Within DFT (r2SCAN), an O atom (bonded to 3 In and 1 Zn; 3.20 Å from the defect) at interstitial H (charge +1; as a hydroxyl; nearest metals Ga at 2.5 Å, In at 2.5 Å, In at 2.5 Å, Zn at 2.7 Å and In at 3.3 Å) in amorphous In-Ga-Zn-O (In:Ga:Zn = 4:1:1) (remark: such values missed their lab check; a learned potential made the glass) is found to have a ¹⁷O C_Q of -1.31 MHz and an asymmetry parameter η of the electric field gradient tensor of 0.47.
oxygen-deficient ferroelectric o-phase HfO$_2$ (Pca2_1), uncompensated, O-site vacancy fraction 3.12% ((111) film at -2% biaxial strain, Hf32O62 cell, single domain, axis 1 the long one and 3 along the polarization as counted from fluorite) was studied in DFT (r2SCAN) (remark: not checked against measurements), where its elastic stiffness constant C$_{44}$ equals 100 GPa, its elastic stiffness constant C$_{55}$ equals 104 GPa and its elastic stiffness constant C$_{66}$ equals 147 GPa.
HCOOH* → HCOO* + H* on Mo(110) already carrying 6.2 × 10¹⁴ O adatoms/cm² (1.12 nm² cell) was studied in r²SCAN+rVV10//rev-vdW-DF2 (remark: not checked against measurements; the layer rearranges into a higher form than its reference, and a lower one may exist), where its energy of reaction with all species adsorbed separately equals -1.18 eV.
an adlayer of atomic I on Rh(111) (1.01 nm² cell) was studied in r²SCAN+rVV10//rev-vdW-DF2 (remark: the slab's lower magnetic state isn't used), where its mean energy of formation per adsorbate from I2(g) at 7.0 per nm² equals -2.10 eV, its mean energy of formation per adsorbate from I2(g) at 7.9 per nm² equals -1.84 eV and its mean energy of formation per adsorbate from I2(g) at 8.9 per nm² equals -1.55 eV.